{"formula": "Cr₃Te₂Se₂", "sg": "C2/m", "xc": "GGA-PBE", "average volume per atom [Å³ per atom]": 21.3}